Computed values

compound & case & functional & remark & result \\
\hline
perovskite KNbO3 & (111) film at -2% biaxial strain, space group R3m, pseudocubic axes a ≤ b ≤ c & LDA & the same calculation in r2SCAN+rVV10 missed its lab check; the cell is polar, so this may be a frozen ferroelectric's response; r2SCAN+rVV10 missed a lab check of how strain shifts anatase's soft mode & soft-mode frequency along a 140 cm-1; soft-mode frequency along b 140 cm-1; soft-mode frequency along c 140 cm-1; soft-mode share of the ionic permittivity along a 0.69; soft-mode share of the ionic permittivity along b 0.69; soft-mode share of the ionic permittivity along c 0.69 \\
Pb-substituted Ruddlesden-Popper Sr5Ti4O13 (4 Pb on Sr sites per 2 f.u.) & lowest arrangement found, stress-free, space group P-1, the ideal Ruddlesden-Popper cell's axes a ≤ b & LDA & the same calculation in r2SCAN+rVV10 missed its lab check & soft-mode frequency along a 93 cm-1; soft-mode frequency along b 59 cm-1; soft-mode frequency along c 49 cm-1; soft-mode share of the ionic permittivity along a 0.26; soft-mode share of the ionic permittivity along b 0.15; soft-mode share of the ionic permittivity along c 0.46 \\
Er/F co-substituted rutile TiO2 (1 Ti-site Er and 1 O-site F per 8 f.u.) & lowest arrangement found, stress-free, space group Cm, the ideal rutile cell's axes a ≤ b & LDA & the same calculation in r2SCAN+rVV10 missed its lab check; functionals disagree on how polar it is; the cell is polar, so this may be a frozen ferroelectric's response; undoped rutile TiO2 comes out much too soft & soft-mode frequency along a 71 cm-1; soft-mode frequency along b 71 cm-1; soft-mode share of the ionic permittivity along a 0.11; soft-mode share of the ionic permittivity along b 0.11; soft-mode share of the ionic permittivity along c 0.15 \\
RP Sr5Sn4O13 & stress-free, space group Cmc21, the ideal Ruddlesden-Popper cell's axes a ≤ b & LDA & the same calculation in r2SCAN+rVV10 missed its lab check & soft-mode frequency along a 150 cm-1; soft-mode frequency along b 150 cm-1; soft-mode frequency along c 156 cm-1; soft-mode share of the ionic permittivity along a 0.13; soft-mode share of the ionic permittivity along b 0.13; soft-mode share of the ionic permittivity along c 0.17 \\
perovskite SrHfO3 with 1 Mg for Hf and 1 W for Hf in 8 formula units & lowest arrangement found, stress-free, space group P-1, pseudocubic axes a ≤ b ≤ c & GGA-PBEsol & the same calculation in r2SCAN+rVV10 missed its lab check & soft-mode frequency along a 75 cm-1; soft-mode frequency along b 74 cm-1; soft-mode frequency along c 129 cm-1; soft-mode share of the ionic permittivity along a 0.17; soft-mode share of the ionic permittivity along b 0.11; soft-mode share of the ionic permittivity along c 0.18 \\
NaCl-type MgO–ZnO superlattice with (111) orientation & 2 and 1 cation planes in turn, stress-free, space group P-3m1, pseudocubic axes a ≤ b ≤ c & r2SCAN+rVV10 & this method missed its lab check & soft-mode frequency along a 159 cm-1; soft-mode frequency along b 159 cm-1; soft-mode frequency along c 159 cm-1; soft-mode share of the ionic permittivity along a 0.14; soft-mode share of the ionic permittivity along b 0.14; soft-mode share of the ionic permittivity along c 0.14 \\
(Zn + W)-doped rutile TiO2 (16-f.u. cell, Ti sites substituted with 1 Zn and 1 W) & lowest arrangement found, stress-free, space group Fmm2, the ideal rutile cell's axes a ≤ b & GGA-PBEsol & the same calculation in r2SCAN+rVV10 missed its lab check; the cell is polar, so this may be a frozen ferroelectric's response; its symmetry isn't settled; undoped rutile TiO2 comes out much too soft & soft-mode frequency along a -9 cm-1; soft-mode frequency along b -9 cm-1; soft-mode frequency along c 47 cm-1; soft-mode share of the ionic permittivity along a 0.94; soft-mode share of the ionic permittivity along b 0.94; soft-mode share of the ionic permittivity along c 0.61 \\
CaO in the rock-salt structure with Zn occupying 2 of the 16 Ca sites in the cell & one quasi-random cell, stress-free, space group Fmmm, pseudocubic axes a ≤ b ≤ c & LDA & the same calculation in r2SCAN+rVV10 missed its lab check; functionals disagree on whether it's polar & soft-mode frequency along a 32 cm-1; soft-mode frequency along b 32 cm-1; soft-mode frequency along c 65 cm-1; soft-mode share of the ionic permittivity along a 0.67; soft-mode share of the ionic permittivity along b 0.67; soft-mode share of the ionic permittivity along c 0.65 \\
8-formula-unit perovskite SrHfO3 cell containing 1 In and 1 Nb in place of Hf atoms & lowest arrangement found, stress-free, space group P-1, pseudocubic axes a ≤ b ≤ c & GGA-PBEsol & the same calculation in r2SCAN+rVV10 missed its lab check & soft-mode frequency along a 126 cm-1; soft-mode frequency along b 90 cm-1; soft-mode frequency along c 135 cm-1; soft-mode share of the ionic permittivity along a 0.15; soft-mode share of the ionic permittivity along b 0.11; soft-mode share of the ionic permittivity along c 0.11 \\
BaTiO3 perovskite with 1 Ba→K and 1 Ti→Nb substitutions per 8 formula units & one quasi-random cell, stress-free, space group Cm, pseudocubic axes a ≤ b ≤ c & GGA-PBEsol & the same calculation in r2SCAN+rVV10 missed its lab check; the cell is polar, so this may be a frozen ferroelectric's response & soft-mode frequency along a 125 cm-1; soft-mode frequency along b 125 cm-1; soft-mode frequency along c 166 cm-1; soft-mode share of the ionic permittivity along a 0.18; soft-mode share of the ionic permittivity along b 0.18; soft-mode share of the ionic permittivity along c 0.22 \\
CaTiO3–CaHfO3 perovskite superlattice with (111) orientation & 2 and 2 cation planes in turn, stress-free, space group Pc, pseudocubic axes a ≤ b ≤ c & GGA-PBEsol & the same calculation in r2SCAN+rVV10 missed its lab check & soft-mode frequency along a 90 cm-1; soft-mode frequency along b 114 cm-1; soft-mode frequency along c 114 cm-1; soft-mode share of the ionic permittivity along a 0.16; soft-mode share of the ionic permittivity along b 0.23; soft-mode share of the ionic permittivity along c 0.23 \\
rock-salt (B1) MgO in which 4 Mg are replaced by Ga and 2 Mg are removed, per 16 formula units & lowest arrangement found, stress-free, space group C2/m, pseudocubic axes a ≤ b ≤ c & LDA & the same calculation in r2SCAN+rVV10 missed its lab check & soft-mode frequency along a 197 cm-1; soft-mode frequency along b 362 cm-1; soft-mode frequency along c 154 cm-1; soft-mode share of the ionic permittivity along a 0.11; soft-mode share of the ionic permittivity along b 0.13; soft-mode share of the ionic permittivity along c 0.44 \\
La/W co-substituted anatase TiO2 with 2 La and 1 W on the Ti sublattice per 16 f.u. & lowest arrangement found, stress-free, space group P1, the ideal anatase cell's axes a ≤ b & LDA & the same calculation in r2SCAN+rVV10 missed its lab check; the cell is polar, so this may be a frozen ferroelectric's response & soft-mode frequency along a 254 cm-1; soft-mode frequency along b 246 cm-1; soft-mode frequency along c 260 cm-1; soft-mode share of the ionic permittivity along a 0.13; soft-mode share of the ionic permittivity along b 0.35; soft-mode share of the ionic permittivity along c 0.10 \\
BaTiO3 in the perovskite structure with 3 Nd and 3 Al substituting for Ba and Ti, respectively, per 8 f.u. & one quasi-random cell, stress-free, space group P1, pseudocubic axes a ≤ b ≤ c & LDA & the same calculation in r2SCAN+rVV10 missed its lab check; the cell is polar, so this may be a frozen ferroelectric's response & soft-mode frequency along a 156 cm-1; soft-mode frequency along b 74 cm-1; soft-mode frequency along c 65 cm-1; soft-mode share of the ionic permittivity along a 0.16; soft-mode share of the ionic permittivity along b 0.34; soft-mode share of the ionic permittivity along c 0.19 \\
anatase TiO2:Nd,H (1 Nd replacing Ti, 1 interstitial H, 16-formula-unit cell) & lowest arrangement found, stress-free, space group Pm, the ideal anatase cell's axes a ≤ b & LDA & the same calculation in r2SCAN+rVV10 missed its lab check & soft-mode frequency along a 265 cm-1; soft-mode frequency along b 245 cm-1; soft-mode frequency along c 330 cm-1; soft-mode share of the ionic permittivity along a 0.19; soft-mode share of the ionic permittivity along b 0.13; soft-mode share of the ionic permittivity along c 0.13 \\
anatase TiO2 with 1 B for Ti and 1 interstitial H in 16 formula units & lowest arrangement found, stress-free, space group P1, the ideal anatase cell's axes a ≤ b & GGA-PBEsol & the same calculation in r2SCAN+rVV10 missed its lab check & soft-mode frequency along a 249 cm-1; soft-mode frequency along b 219 cm-1; soft-mode frequency along c 321 cm-1; soft-mode share of the ionic permittivity along a 0.29; soft-mode share of the ionic permittivity along b 0.16; soft-mode share of the ionic permittivity along c 0.12 \\
SrTiO3 in the perovskite structure with 1 Ca and 1 Hf substituting for Sr and Ti, respectively, per 8 f.u. & one quasi-random cell, stress-free, space group P1, pseudocubic axes a ≤ b ≤ c & LDA & the same calculation in r2SCAN+rVV10 missed its lab check; the perovskite cell's tilts and polarity may come from its cation order; the cell is polar, so this may be a frozen ferroelectric's response; omits the quantum motion that keeps real SrTiO3 non-polar & soft-mode frequency along a 76 cm-1; soft-mode frequency along b 150 cm-1; soft-mode frequency along c 35 cm-1; soft-mode share of the ionic permittivity along a 0.21; soft-mode share of the ionic permittivity along b 0.14; soft-mode share of the ionic permittivity along c 0.89 \\
Ruddlesden-Popper Sr5Ti4O13 with 1 Ca for Sr in 2 formula units & stress-free, space group P1, the ideal Ruddlesden-Popper cell's axes a ≤ b & LDA & the same calculation in r2SCAN+rVV10 missed its lab check; the cell is polar, so this may be a frozen ferroelectric's response & soft-mode frequency along a 73 cm-1; soft-mode frequency along b 107 cm-1; soft-mode frequency along c 238 cm-1; soft-mode share of the ionic permittivity along a 0.11; soft-mode share of the ionic permittivity along b 0.22; soft-mode share of the ionic permittivity along c 0.11 \\
Ruddlesden-Popper Ba4Zr3O10 & (001) film at +2% biaxial strain, space group Cmce, the ideal Ruddlesden-Popper cell's axes a ≤ b & r2SCAN+rVV10 & this method missed its lab check; r2SCAN+rVV10 missed a lab check of how strain shifts anatase's soft mode & soft-mode frequency along a 82 cm-1; soft-mode frequency along b 82 cm-1; soft-mode frequency along c 133 cm-1; soft-mode share of the ionic permittivity along a 0.43; soft-mode share of the ionic permittivity along b 0.43; soft-mode share of the ionic permittivity along c 0.36 \\
KTaO3 perovskite & (110) film at -2% biaxial strain, space group Cmmm, pseudocubic axes a ≤ b & r2SCAN+rVV10 & this method missed its lab check; functionals disagree on whether it's polar; r2SCAN+rVV10 missed a lab check of how strain shifts anatase's soft mode; the soft mode is very sensitive to the pseudopotentials & soft-mode frequency along a 51 cm-1; soft-mode frequency along b 51 cm-1; soft-mode frequency along c 173 cm-1; soft-mode share of the ionic permittivity along a 0.72; soft-mode share of the ionic permittivity along b 0.72; soft-mode share of the ionic permittivity along c 0.47 \\
8-formula-unit perovskite CaTiO3 cell containing 1 Mg and 2 Nb in place of Ti atoms & lowest arrangement found, stress-free, space group P1, pseudocubic axes a ≤ b ≤ c & r2SCAN+rVV10 & this method missed its lab check; the cell is polar, so this may be a frozen ferroelectric's response & soft-mode frequency along a 71 cm-1; soft-mode frequency along b 72 cm-1; soft-mode frequency along c 72 cm-1; soft-mode share of the ionic permittivity along a 0.14; soft-mode share of the ionic permittivity along b 0.42; soft-mode share of the ionic permittivity along c 0.20 \\
defective SrZrO3 in the perovskite structure with 1 Sr vacancy and 2 Zr-site Nb per 8 f.u. & lowest arrangement found, stress-free, space group P1, pseudocubic axes a ≤ b ≤ c & GGA-PBEsol & the same calculation in r2SCAN+rVV10 missed its lab check; the cell is polar, so this may be a frozen ferroelectric's response & soft-mode frequency along a 198 cm-1; soft-mode frequency along b 88 cm-1; soft-mode frequency along c 88 cm-1; soft-mode share of the ionic permittivity along a 0.12; soft-mode share of the ionic permittivity along b 0.12; soft-mode share of the ionic permittivity along c 0.13 \\
anatase TiO2 with 3 B_Ti + 1 B_i per 12 f.u. & lowest arrangement found, stress-free, space group P1, the ideal anatase cell's axes a ≤ b & GGA-PBEsol & the same calculation in r2SCAN+rVV10 missed its lab check & soft-mode frequency along a 420 cm-1; soft-mode frequency along b 179 cm-1; soft-mode frequency along c 333 cm-1; soft-mode share of the ionic permittivity along a 0.10; soft-mode share of the ionic permittivity along b 0.08; soft-mode share of the ionic permittivity along c 0.11 \\